{"formula": "Gd2 Ir1 O6 (010) surface", "sg": "P2_12_12_1, No. 19", "case": "top layer Gd, then O, from the bulk band edges", "xc": "r2SCAN meta-GGA", "ionization potential [eV]": 4.38}
{"formula": "olivine-type Ca2SiS4 (010) surface", "case": "top layer half a plane of Ca, then S, from the bulk band edges", "xc": "r2SCAN meta-GGA", "ionization potential [eV]": 5.33}
{"formula": "johannsenite (CaMnSi2O6)", "case": "(11-1) slab, top layer CaO, then Si, from the bulk band edges", "xc": "r²SCAN+U", "ionization potential [eV]": 4.70}
{"formula": "CaSi2B2O8", "sg": "P-1", "case": "(001) surface, ending in O over 2 O, from the bulk band edges", "xc": "HSE06 hybrid DFT", "ionization potential [eV]": 9.03}
{"formula": "WSb2O6", "sg": "P-1", "case": "(100) surface, ending in Sb over O and O, from the bulk band edges", "xc": "r2SCAN meta-GGA", "ionization potential [eV]": 5.96}
{"formula": "Rb2HfF6", "sg": "P-3m1", "case": "(01-11) surface, ending in 2 F over F, from the bulk band edges", "xc": "r2SCAN meta-GGA", "ionization potential [eV]": 9.35}
{"formula": "Sb1 Se3 Si1 (0001) surface", "sg": "R-3, No. 148", "case": "top layer 3 Se, then Si, from the bulk band edges", "xc": "r²SCAN+rVV10", "ionization potential [eV]": 5.10}
{"formula": "Br4 Ga1 Li1 (010) surface", "sg": "P2_1/c, No. 14", "case": "top layer Li, then Br, from the bulk band edges", "xc": "r²SCAN+rVV10", "ionization potential [eV]": 7.47}
{"formula": "Mn2 Na14 O9 (0001) surface", "sg": "P-3, No. 147", "case": "top layer 3 Na, then 3 O, from the bulk band edges", "xc": "r²SCAN+U", "ionization potential [eV]": 2.23}
{"formula": "La15GdO24", "sg": "C2", "case": "(110) surface, ending in LaO2 over O, from the bulk band edges", "xc": "HSE06 hybrid DFT", "ionization potential [eV]": 5.01}
{"formula": "CuWO4", "sg": "P-1", "case": "(221) surface, ending in 2 O over CuO, from the bulk band edges", "xc": "HSE06 hybrid DFT", "ionization potential [eV]": 8.68}
{"formula": "cubic Sr2Si (111) surface", "sg": "Fm-3m, No. 225", "case": "top layer Sr, then Si, from the bulk band edges", "xc": "HSE06 hybrid DFT", "ionization potential [eV]": 2.58}
{"formula": "F2 N1 P1 (110) surface", "sg": "Cmc2_1, No. 36", "case": "top layer F, then F and P, from the bulk band edges", "xc": "HSE06 hybrid DFT", "ionization potential [eV]": 8.69}
{"formula": "Ag1 Ga1 Mg2 S4 (001) surface", "sg": "I-42m, No. 121", "case": "top layer half a plane of Mg, then 2 S, from the bulk band edges", "xc": "HSE06 hybrid DFT", "ionization potential [eV]": 7.87}
{"formula": "wurtzite ZnSe (10-10) surface", "case": "top layer ZnSe, then ZnSe, from the bulk band edges", "xc": "r2SCAN meta-GGA", "ionization potential [eV]": 5.94, "lab value": "ZnSe (phase not stated): ionisation energy = 6.82 eV (photothreshold)"}
{"formula": "Bi2 Gd1 I1 O4 (001) surface", "sg": "P4/mmm, No. 123", "case": "top layer half a plane of I, then Bi, from the bulk band edges", "xc": "r2SCAN meta-GGA", "ionization potential [eV]": 6.82}